* MoSiSb (P4/nmm): hybrid DFT (HSE06) average DOS within approximately ±0.2 eV of the Fermi level 0.490 states/eV per atom
* TaPt6Al (P4/mmm): AM05 cell volume per atom 15 Å^3/atom
* CdCaGe (P4/nmm, tetragonal), on the lattice of CaMgGe: DFT-PBEsol (remark: without LO-TO splitting) highest optical phonon frequency at Γ 185 cm-1
* TiNbMoAl (P4mm): SevenNet-0 (machine-learned potential) min. optical phonon freq. at Γ (imag. as negative) 118.8 cm-1
* NiCo₅ (P4/mmm, tetragonal): DFT-PBEsol cell volume per atom 10 Å^3/atom
* InSrNaF₆ (P312, trigonal), at 5 GPa: DFT (r2SCAN) a 5.588 Å, c lattice constant 4.869 Å, ρ_calc 4.280 g/cm³, avg. NN distance rNN 2.113 Å, smallest first-neighbour distance of strontium 2.377 Å, maximum first-shell bond length around strontium 2.377 Å
* Ag2HgSnSe2Te2 (Fmm2): DFT (LDA) average DOS within approximately ±0.4 eV of the Fermi level 0.173 states/eV per atom
* α-hafnium metal, -0.5% biaxial strain in the (10-10) plane: DFT (r2SCAN) min. optical phonon freq. at Γ (imag. as negative) 87.69 cm-1, dimensionless electron–phonon coupling λel-ph 0.386, electron mean free path (EMFP) at room temperature 5.516 nm [experiment: unstrained Hf (P63/mmc): electron–phonon coupling constant = 0.34 (empirical, from tunnelling, Tc and specific heat)]
* B₂AsN (P4̄m2, tetragonal), +1.5% biaxial strain in the (001) plane, other dimensions held: DFT-PBEsol min. optical phonon freq. at Γ (imag. as negative) 305.2 cm-1
* MgZn4S5 (I-4m2): r2SCAN+rVV10 electron band mass 0.21 m₀
* AlTiSr₂O₆ (Fm3̄m, cubic), on the lattice of Sr2ZrAlO6: DFT (r2SCAN) average DOS within approximately ±0.2 eV of the Fermi level 0.459 states/eV per atom
* CoIr₂Ru₂ (Immm, orthorhombic): DFT (r2SCAN) min. optical phonon freq. at Γ (imag. as negative) 110.8 cm-1